Simulation summary

optB88-vdW gives a Pb-for-Ga substitution (Pb_Ga) (2-fold site) in ScNiGa4 in P2_1/m (1 of 16 replaced) a density of states N(E) averaged over approximately EF ± 0.4 eV of 0.339 states/eV per atom.